First-principles data

Q: What does r²SCAN+rVV10 give for IrO2 (100) (P42/mnm) on ZnS (110) (F-43m) (remark: this method failed a lab check: work of separation)?
A: The work of separation (WoS) is 1.12 J/m2.

Task: estimate the r²SCAN+rVV10 result for Pmmn Ag3Sn(001) on Fm-3m LaP(100) (remark: this method failed a lab check: work of separation).
Answer: work of separation (WoS) 1.12 J/m2

Q: What does r²SCAN+rVV10 give for Hf (0001) (P63/mmc) on Na3As (0001) (P63/mmc) (remark: this method failed a lab check: work of separation)?
A: The work of separation (WoS) is 0.77 J/m2.

Q: What does r²SCAN+rVV10 give for SrF2 (110) (Fm-3m) on As2O5 (100) (P212121)?
A: The work of separation (WoS) is 0.18 J/m2, the closest atomic contact across the interface is 1.46 Å and the interfacial dipole is -1.74 eV.

Q: What does r²SCAN+rVV10 give for Nb (100) (Im-3m) on HfO2 (100) (Pca21) (remark: this method failed a lab check: work of separation)?
A: The work of separation (WoS) is 2.28 J/m2.

Task: estimate the r²SCAN+rVV10 result for Ni3Sn4 (001) (C2/m) on Ga2AsP (001) (P-4m2) [zincblende (100)] (remark: this method failed a lab check: work of separation).
Answer: work of separation (WoS) 1.34 J/m2

Task: estimate the r²SCAN+rVV10 result for In2Se3 (10-10) (P61) on MgMoO4 (010) (C2/m).
Answer: work of separation (WoS) 0.26 J/m2, closest atomic contact across the interface 2.24 Å and interfacial dipole 0.68 eV

Task: estimate the r²SCAN+rVV10 result for MgGeO3 (110) (C2/c) on RbLaSe2 (0001) (R-3m).
Answer: work of separation (WoS) 0.32 J/m2, closest atomic contact across the interface 2.80 Å and interfacial dipole 1.52 eV